Computed values

- monoclinic Pt₃TiTeSe₇ (Cm), ε_biax = +0.8% in the (001) plane: LDA density of states within about 0.4 eV of the Fermi level 0.263 states/eV per atom